First-principles data

We ran r2SCAN+rVV10 on the (111̄) monoclinic NaAgIn₂Se₄ surface (#13) and found that its surface energy σ is 0.57 J/m2.
We ran a photodiode's simulation (drift-diffusion, with HSE06's gap and AMSET on r2SCAN's bands) on trigonal GaAlN₂ (#156) and found that its bandwidth (BW) as a photodiode is 24.60 GHz, its bandwidth-efficiency product is 24.60 GHz, its photocurrent density at saturation is 1749.0 A/cm² and its quantum efficiency η at λ = 248 nm is 100 %.
When monoclinic BaGeSi (#11) is calculated with r²SCAN, the bulk modulus K is 33 GPa.
We ran r²SCAN on Ba3FeMo2O9 (P4/mmm) and found that its bulk modulus K is 166 GPa.